Calculated properties

Q: What does ωB97X-D3(BJ) give for gaseous CoOCl2 (name: dichlorooxocobalt)?
A: The vibrational zero-point energy is 0.141 eV.